r²SCAN gives LaY3(BO3)4 in #155 (remark: has imaginary modes; without LO-TO splitting) a top optical phonon of 1276 cm-1.